First-principles data

PET-OMAD-S (machine-learned potential) run on trigonal Ti4CAs2N [P-3m1] finished: elastic stiffness constant C44 = 151.9 GPa, νH = 0.271, vL (polycrystal) = 7.093 km/s, shear sound speed (polycrystalline) = 3.976 km/s, Debye temperature from elastic constants = 564.4 K